| crystal | space group | system | method | remark | result | measured |
|---|---|---|---|---|---|---|
| IrO2 | Pa-3 | (110) surface, 5.2 Å film | r²SCAN+D3(BJ)-ATM | doubtful: the cells may differ in a second way, such as a distortion that only some of them made, so their differences needn't come from the stated change | E_surf 2.35 J/m² | - |
| CN2Zr3 | P-3m1 | Ta_Zr (next to 6 N), 1 of 12 replaced | PBEsol | - | unit-cell edge length a 3.241 Å; lattice constant c 7.918 Å; mean distance between the dopant and its 6 nearest neighbours 2.216 Å; relative change in volume per atom -1.111 % | - |
| AgCl6CsInRb | F-43m | - | PBE | - | volumetric mass density 3.645 g/cm3; mean distance to the closest neighbouring atom 2.818 Å; unit-cell edge length a 10.60 Å; mean interatomic distance between cesium and its 12 nearest neighbouring atoms 3.749 Å; mean interatomic distance between rubidium and its 12 nearest neighbouring atoms 3.749 Å | - |
| InSn | Pm-3m | - | LDA | doubtful | density of states N(E) averaged over approximately EF ± 0.4 eV 0.416 states/eV per atom | - |
| HfMoN2 | P-6m2 | V_Mo⁰, 36 atoms per supercell, pure elements as reference | PBEsol | - | defect formation enthalpy ΔHf -0.45 eV | - |
| AlGa2N2P | Cm | Hg_Ga (site 2 of 4), 12.5% Hg-doped | r²SCAN | - | calculated E_LUMO − E_HOMO 0.000 eV | - |
| CaO6V2 | C2/m | (010) facet, 7.3 Å slab | HSEsol | - | calculated bandgap energy 4.41 eV | - |
| rhombohedral Bi2Se3 | - | two-dimensional (2D) nanosheet, 3-layer stack | SevenNet-l3i5+D3(BJ) (machine-learned potential) | - | cleavage energy Ecl 0.39 J/m² | - |
| Nb2SeS3Br4 | Cm | sheet, 3 layers | HSE06@PBE | - | calculated bandgap energy 2.10 eV | - |
| BiSb3Se2Te4 | - | Sb_Se⁰ (next to 1 Bi and 5 Sb) in a sheet, 20-atom supercell | revPBE | - | E_vac − EF 4.89 eV | - |
| CsHg2 | Fd-3m | V_Cs⁰, 24-atom cell, Hg-rich growth conditions | revTPSS | doubtful: it includes the strain energy of another functional's geometry | defect formation enthalpy ΔHf 0.17 eV | - |
| anti-ThCr2Si2-type BiLa2O2 | - | (101) facet, 3.9 Å slab | SevenNet-0 (machine-learned potential) | - | E_surf 0.65 J/m² | - |
| AgCu7O4 | R-3m | - | PBEsol | - | calculated max. energy gap near EF 0.400 eV; calculated E_LUMO − E_HOMO 0.400 eV | - |
| C3Ta2V | Immm | (001) facet, 9.2 Å slab | r²SCAN | - | E_vac − EF 3.74 eV | - |
| Sn3Si3CGe5 | P3m1 | P substituting for Ge (site 3 of 5), 1 in 15 | PBEsol | - | density of states N(E) averaged over approximately EF ± 0.4 eV 0.189 states/eV per atom | - |
| CdMg2O6Zn3 | P31m | - | PBE | - | conduction-band effective mass 0.21 mₑ | - |
| ordered Cd0.2Hg0.8S | R3m | (11-20) facet, 8.3 Å slab | PBEsol | - | calculated bandgap energy 0.85 eV | - |
| cubic BaF2 | Fm-3m | (111) facet, 10.8 Å slab | PBE | - | mean distance to the closest neighbouring atom 2.682 Å; slab thickness between the outermost nuclei 8.845 Å; shortest interatomic distance 2.677 Å | - |
| CoFe4Mn2Ni | P4mm | - | PBEsol | - | density of states N(E) averaged over approximately EF ± 0.4 eV 1.115 states/eV per atom; degree of spin polarisation around EF 10.05 %; maximum site-projected spin moment 2.552 μ_B; formation energy referenced to the P4mm phases of MnFe2Co and MnFe2Ni 3.716 meV atom⁻¹ | - |
| Al3InP2Sb2 | Fmm2 | - | PET-MAD-S 1.6 (machine-learned potential) | - | longitudinal wave velocity of the polycrystalline aggregate 5.055 km s⁻¹; speed of sound (shear waves, polycrystal) 2.799 km s⁻¹; Debye temperature from elastic constants 313.7 K | - |
| Ge3SiSn2 | P3m1 | (11-20) facet, 6.3 Å film with H-terminated surfaces | PBEsol | - | EA 3.51 eV | - |
| AsFeNa | P4/nmm | Cu_Fe, 25% Cu-doped | PBEsol | doubtful: the cells may be in different spin or electronic states, so their differences needn't come from the stated change | unit-cell edge length a 3.929 Å; lattice constant c 6.925 Å; relative change in volume per atom 3.874 % | - |
| ordered InP0.6As0.4 | I-4m2 | - | r²SCAN | doubtful: it includes the strain energy of another functional's geometry | ΔEf -0.37 eV/atom | - |
| Al3Cu2 | I4/mmm | Si_Al (next to 8 Al and 4 Cu), 1 of 15 replaced | r²SCAN | - | density of states N(E) averaged over approximately EF ± 0.4 eV 0.306 states/eV per atom | - |
| w-InN | - | (11-20) facet, 5.4 Å slab | PBE+D3(BJ) | - | ionization energy 5.14 eV | - |
| ScCu2 | I4/mmm | Ag substituting for Cu, 1 in 18 | PBE | - | density of states N(E) averaged over approximately EF ± 0.4 eV 0.406 states/eV per atom | - |
| Zr3TiO8 | P-43m | - | LDA | - | volume 10.4 Å³ per atom | - |
| HfZr2N3 | Immm | - | PBEsol | - | ΔEf -1.97 eV/atom | - |
| Pt2Si | P-62m | (10-10) surface, 11.2 Å film | PBEsol | doubtful: the cells may differ in a second way, such as a distortion that only some of them made, so their differences needn't come from the stated change | E_surf 1.75 J/m² | - |
| CuGaI4 | I-4 | Ni_Cu, 1 of 5 replaced | HSEsol | - | calculated E_LUMO − E_HOMO 2.407 eV; net spin magnetisation per cell 1 μ_B; maximum site-projected spin moment 0.904 μ_B | - |
| AlGa2N3 | P3m1 | (11-20) facet, 9.5 Å slab | PBEsol | - | E_surf 2.09 J/m² | - |
| YNbO4 | P2/c | - | PBE | - | unit-cell edge length a 5.119 Å; lattice parameter b 5.474 Å; lattice constant c 5.327 Å; volumetric mass density 5.498 g/cm3; mean distance to the closest neighbouring atom 1.971 Å; lattice parameter β (conventional cell) 95.90 deg | YNbO4 (C2/c): density 5.52 g/cm³ |